transition-state theory with Eckart tunneling on PBE0-D3(BJ)//ωB97X-D3(BJ) run on the gas-phase ligand exchange MoH2(EtCp)2 + AlH3 → MoH3(EtCp) + AlH2(EtCp) (remark: not checked against measurements; in ωB97M-V at 300 °C it's limited by the products' separation, so only an upper bound; needs a change of spin, so may be far slower) finished: log₁₀ k∞ at 100 °C (triplet PES, k∞ in cm³ molec⁻¹ s⁻¹) = -37.3, log₁₀ k∞ at 200 °C (triplet PES, k∞ in cm³ molec⁻¹ s⁻¹) = -30.3, log₁₀ k∞ at 300 °C (triplet PES, k∞ in cm³ molec⁻¹ s⁻¹) = -25.8, log₁₀ k∞ at 400 °C (triplet PES, k∞ in cm³ molec⁻¹ s⁻¹) = -22.6
transition-state theory with Eckart tunneling on ωB97M-V//ωB97X-D3(BJ) run on reaction of NbI5 with SiH2Cl2 to form Nb(SiHCl2)I4 and HI in the gas phase (remark: not checked against measurements) finished: log10 rate constant (cm3 molecule-1 s-1, 100 °C, high-P limit) = -28.6, log10 rate constant (cm3 molecule-1 s-1, 200 °C, high-P limit) = -25.9, log10 rate constant (cm3 molecule-1 s-1, 300 °C, high-P limit) = -24.1, log10 rate constant (cm3 molecule-1 s-1, 400 °C, high-P limit) = -22.8
transition-state theory with Eckart tunneling on PBE0-D3(BJ)//ωB97X-D3(BJ) run on the gas-phase silylation SnCl2 + Si2Cl6 → Sn(SiCl3)Cl + SiCl4 (remark: not checked against measurements) finished: log10 rate constant (cm3 molecule-1 s-1, 100 °C, high-P limit) = -32.1, log10 rate constant (cm3 molecule-1 s-1, 200 °C, high-P limit) = -28.6, log10 rate constant (cm3 molecule-1 s-1, 300 °C, high-P limit) = -26.3, log10 rate constant (cm3 molecule-1 s-1, 400 °C, high-P limit) = -24.6
transition-state theory with Eckart tunneling on r2SCAN-D4//ωB97X-D3(BJ) run on the gas-phase oxidative addition IrCl3 + SiH2Cl2 → Ir(SiH2Cl)Cl4 (remark: the same calculation in ωB97M-V missed its lab check on rates; overstated, as the saddle lies below the reactants; may be far slower at low pressure; strong spin-orbit coupling is left out) finished: log10 rate constant (cm3 molecule-1 s-1, 100 °C, high-P limit) = -12.4, log10 rate constant (cm3 molecule-1 s-1, 200 °C, high-P limit) = -13.0, log10 rate constant (cm3 molecule-1 s-1, 300 °C, high-P limit) = -13.4, log10 rate constant (cm3 molecule-1 s-1, 400 °C, high-P limit) = -13.6
transition-state theory with Eckart tunneling on PBE0-D3(BJ)//ωB97X-D3(BJ) run on vapor-phase conversion of BBr3 and AlI3 into BBr2I and AlBrI2 by exchange of ligands (remark: not checked against measurements; overstated, as the saddle lies below the reactants) finished: log10 rate constant (cm3 molecule-1 s-1, 100 °C, high-P limit) = -12.4, log10 rate constant (cm3 molecule-1 s-1, 200 °C, high-P limit) = -13.1, log10 rate constant (cm3 molecule-1 s-1, 300 °C, high-P limit) = -13.6, log10 rate constant (cm3 molecule-1 s-1, 400 °C, high-P limit) = -13.9
transition-state theory with Eckart tunneling on ωB97M-V//ωB97X-D3(BJ) run on protolysis of Ta(C5H5)(CO)4 with PH3 in the gas phase, yielding Ta(PH2)(CO)4 + CpH (remark: this method missed its lab check on rates) finished: log10 rate constant (cm3 molecule-1 s-1, 100 °C, high-P limit) = -45.1, log10 rate constant (cm3 molecule-1 s-1, 200 °C, high-P limit) = -38.5, log10 rate constant (cm3 molecule-1 s-1, 300 °C, high-P limit) = -34.1, log10 rate constant (cm3 molecule-1 s-1, 400 °C, high-P limit) = -30.9
transition-state theory with Eckart tunneling on r2SCAN-D4//ωB97X-D3(BJ) run on the gas-phase oxidative addition Ru(dmbd)(CO)2 + H2S → RuH(dmbd)(SH)(CO)2, dmbd: 2,3-dimethylbutadiene (remark: the same calculation in ωB97M-V missed its lab check on rates; overstated, as the saddle lies below the reactants; may be far slower at low pressure) finished: log10 rate constant (cm3 molecule-1 s-1, 100 °C, high-P limit) = -9.6, log10 rate constant (cm3 molecule-1 s-1, 200 °C, high-P limit) = -10.3, log10 rate constant (cm3 molecule-1 s-1, 300 °C, high-P limit) = -10.9, log10 rate constant (cm3 molecule-1 s-1, 400 °C, high-P limit) = -11.3
transition-state theory with Eckart tunneling on ωB97M-V//ωB97X-D3(BJ) run on gas-phase reaction of Si(CH3)3(N(CH3)2) with CH3CH2OH giving Si(CH3)3(OCH2CH3) and HN(CH3)2 (remark: this method missed its lab check on rates) finished: log10 rate constant (cm3 molecule-1 s-1, 100 °C, high-P limit) = -26.5, log10 rate constant (cm3 molecule-1 s-1, 200 °C, high-P limit) = -24.3, log10 rate constant (cm3 molecule-1 s-1, 300 °C, high-P limit) = -22.8, log10 rate constant (cm3 molecule-1 s-1, 400 °C, high-P limit) = -21.7
transition-state theory with Eckart tunneling on PBE0-D3(BJ)//ωB97X-D3(BJ) run on homogeneous gas reaction SiCl(CH3)3 + GeH3 → Si(CH3)3 + GeH3Cl (abstraction route) finished: log10 rate constant (cm3 molecule-1 s-1, 100 °C, high-P limit) = -27.6, log10 rate constant (cm3 molecule-1 s-1, 200 °C, high-P limit) = -24.6, log10 rate constant (cm3 molecule-1 s-1, 300 °C, high-P limit) = -22.6, log10 rate constant (cm3 molecule-1 s-1, 400 °C, high-P limit) = -21.2
transition-state theory with Eckart tunneling on r2SCAN-D4//ωB97X-D3(BJ) run on gas-phase conversion of TaCl5 to TaBrCl4 via protonolysis by HBr with release of HCl (remark: the same calculation in ωB97M-V missed its lab check on rates) finished: log10 rate constant (cm3 molecule-1 s-1, 100 °C, high-P limit) = -14.4, log10 rate constant (cm3 molecule-1 s-1, 200 °C, high-P limit) = -14.1, log10 rate constant (cm3 molecule-1 s-1, 300 °C, high-P limit) = -13.9, log10 rate constant (cm3 molecule-1 s-1, 400 °C, high-P limit) = -13.7
transition-state theory with Eckart tunneling on r2SCAN-D4//ωB97X-D3(BJ) run on oxidative addition of SiH2Cl2 to Rh(C2H4)2(acac) in the gas phase, giving RhH(SiHCl2)(C2H4)2(acac), acac: acetylacetonate (remark: the same calculation in ωB97M-V missed its lab check on rates; may be far slower at low pressure) finished: log10 rate constant (cm3 molecule-1 s-1, 100 °C, high-P limit) = -16.2, log10 rate constant (cm3 molecule-1 s-1, 200 °C, high-P limit) = -16.0, log10 rate constant (cm3 molecule-1 s-1, 300 °C, high-P limit) = -15.9, log10 rate constant (cm3 molecule-1 s-1, 400 °C, high-P limit) = -15.8
transition-state theory with Eckart tunneling on PW6B95-D3(BJ)//ωB97X-D3(BJ) run on the gas-phase abstraction TaCl5 + GeH3 → TaCl4 + GeH3Cl (remark: not checked against measurements; overstated, as the saddle lies below the reactants; strong spin-orbit coupling is left out) finished: log10 rate constant (cm3 molecule-1 s-1, 100 °C, high-P limit) = -9.8, log10 rate constant (cm3 molecule-1 s-1, 200 °C, high-P limit) = -10.4, log10 rate constant (cm3 molecule-1 s-1, 300 °C, high-P limit) = -10.9, log10 rate constant (cm3 molecule-1 s-1, 400 °C, high-P limit) = -11.3